First-principles data

- AsTe₂ (space group C2/m), Cl_{Te} (3-fold site), 1 out of 24: r2SCAN average distance from the dopant site to its 3 nearest neighbors 2.967 Å, relative change in volume per atom 0.922 %
- MgCu2V2O8 (space group C2/m), Cl substituting for O (next to 2 Cu and 1 V), 1 in 16: PBEsol (remark: not the ground state) average distance from the dopant site to its 3 nearest neighbors 2.410 Å, relative change in volume per atom 0.766 %
- Pd₄AgO₈ (palladium silver oxide) (space group C2/m), N_{O} (site 2 of 3), 1 out of 16: r2SCAN average distance from the dopant site to its 3 nearest neighbors 2.009 Å, relative change in volume per atom 10.45 %
- Bi₂Se₃O₁₀ (space group C2/c), Mn_{Se} (3-fold site), 1 out of 6: HSE06 average distance from the dopant site to its 3 nearest neighbors 1.791 Å, relative change in volume per atom -5.267 %